1. MgCu₂Al₃ (P4/mmm, no. 123): SCAN N(E) within ~0.2 eV of E_F 0.282 states/eV per atom
2. La₂CdCu (Amm2, no. 38): PBEsol bulk modulus 41 GPa
3. Zr2Pd4ZnAl (P-3m1): PBEsol (remark: without LO-TO splitting) highest phonon wavenumber at q = 0 (without LO–TO splitting) 320 cm⁻¹
4. Ba₆InGaO₁₀ (I4̄2m, no. 121), biaxial ε_∥ = +1.5%, (001) plane: r²SCAN+D3(BJ) N(E) within ~0.4 eV of E_F 1.097 states/eV per atom, energy relative to the unstrained structure 2.578 meV/atom, half-trace of the in-plane stress tensor (compression negative) 1.507 GPa